Calculated properties

Au7Bi (Fm-3m, No. 225), bismuth-site antimony (Sb_Bi), site fraction 1/4
functional: DFT-HSE06
density of states within about 0.4 eV of the Fermi level: 0.266 states/eV per atom

V2MoCr (P4/mmm, No. 123)
functional: DFT-PBEsol
density of states within about 0.4 eV of the Fermi level: 0.878 states/eV per atom

Ta4Pt5Zn (P4/mmm), Pd substituting for Pt (site 1 of 3), 20% Pd
functional: vdW-DF2
density of states within about 0.4 eV of the Fermi level: 0.557 states/eV per atom

Ca2AgIn5 (I4/mmm, No. 139), neutral vacant calcium site (Va_Ca), simulation box of 32 atoms
functional: DFT-HSE06
density of states within about 0.4 eV of the Fermi level: 0.415 states/eV per atom

L12 TiPt3 (Pm-3m), Si substituting for Pt, 1 in 24
functional: rev-vdW-DF2
remark: doubtful
density of states within about 0.4 eV of the Fermi level: 0.960 states/eV per atom

Mg4Rh2IrAu (C2/m, No. 12)
functional: DFT-HSE06
density of states within about 0.4 eV of the Fermi level: 0.257 states/eV per atom

AgSnF6 (P-1, No. 2), neutral vacant silver site (Va_Ag), simulation box of 32 atoms
functional: DFT (LDA)
density of states within about 0.4 eV of the Fermi level: 0.468 states/eV per atom

W2Mo2GeSi7 (P4mm, No. 99), neutral tungsten antisite on the molybdenum site (W_Mo) (next to 1 Ge and 9 Si), simulation box of 48 atoms
functional: HSE12s
density of states within about 0.4 eV of the Fermi level: 0.076 states/eV per atom

L12 Au3Cu, gold-site molybdenum (Mo_Au), site fraction 1/24
functional: DFT-PBEsol
density of states within about 0.4 eV of the Fermi level: 0.396 states/eV per atom
spin polarisation near the Fermi level: -1.01 %
net spin moment of the cell: 2.201 μB
largest spin moment on one atom: 1.387 μB

In3Te4 (P-43m, No. 215), indium-site bismuth (Bi_In), site fraction 1/12
functional: r2SCAN+D3(BJ)
density of states within about 0.4 eV of the Fermi level: 0.331 states/eV per atom

Ta3Nb8 (C2/m), neutral Nb vacancy (next to 7 Nb and 1 Ta), 33-atom cell
functional: SCAN+rVV10
density of states within about 0.4 eV of the Fermi level: 1.303 states/eV per atom

MgCoNi2C (P4/mmm), neutral C vacancy, 30-atom cell
functional: DFT-r2SCAN
density of states within about 0.4 eV of the Fermi level: 0.541 states/eV per atom

Y6RuIn2 (P-62m, No. 189)
functional: vdW-DF3-opt1
density of states within about 0.4 eV of the Fermi level: 1.253 states/eV per atom

Sr3RuFe2O9 (P-3m1), Co substituting for Fe, 1 in 6
functional: DFT-PBEsol
density of states within about 0.4 eV of the Fermi level: 0.424 states/eV per atom
spin polarisation near the Fermi level: 22.47 %
net spin moment of the cell: 27.39 μB
largest spin moment on one atom: 2.909 μB

Nb2Ti3C5 (C2/m)
functional: DFT-PBEsol
density of states within about 0.4 eV of the Fermi level: 0.288 states/eV per atom

LaRhPdGa2 (P4/nmm), neutral Rh vacancy, 30-atom cell
functional: mBEEF
density of states within about 0.4 eV of the Fermi level: 0.535 states/eV per atom

YFe4P10Se2 (Imm2, No. 44), small pair separation
functional: DFT-PBEsol
density of states within about 0.4 eV of the Fermi level: 0.199 states/eV per atom
interaction energy of the pair (negative for attraction): 0.884 eV

WCo3Ni4 (I4/mmm, No. 139), cobalt-site iron (Fe_Co) (next to 4 Co and 8 Ni), site fraction 1/12
functional: vdW-DF2
density of states within about 0.4 eV of the Fermi level: 1.126 states/eV per atom
spin polarisation near the Fermi level: -29.98 %
net spin moment of the cell: 17.58 μB
largest spin moment on one atom: 2.623 μB

SrNb5O8 (P4/m), neutral B interstitial, 28-atom cell
functional: DFT-HSE06
density of states within about 0.4 eV of the Fermi level: 0.124 states/eV per atom

Ta4AlC3 MAX phase, tantalum-site gold (Au_Ta) (6-fold site), Au doping level: 3.12%
functional: DFT-r2SCAN
density of states within about 0.4 eV of the Fermi level: 0.280 states/eV per atom

Cu3Sn (P63/mmc, No. 194), tin-site gold (Au_Sn), Au doping level: 25%
functional: DFT-HSE06
density of states within about 0.4 eV of the Fermi level: 0.224 states/eV per atom

CaCu5-type YFe5 (P6/mmm, No. 191), yttrium-site lanthanum (La_Y), site fraction 1/6
functional: DFT-PBEsol
density of states within about 0.4 eV of the Fermi level: 1.023 states/eV per atom
spin polarisation near the Fermi level: -2.66 %
net spin moment of the cell: 53.99 μB
largest spin moment on one atom: 2.054 μB

Co3Cu2Al8 (Cmmm, No. 65), cobalt-site iridium (Ir_Co) (8-fold site), site fraction 1/6
functional: DFT-PBEsol
density of states within about 0.4 eV of the Fermi level: 0.367 states/eV per atom

TiRhAl5 (P4/mmm), neutral Al vacancy (12-fold site), 28-atom cell
functional: mBEEF
density of states within about 0.4 eV of the Fermi level: 0.359 states/eV per atom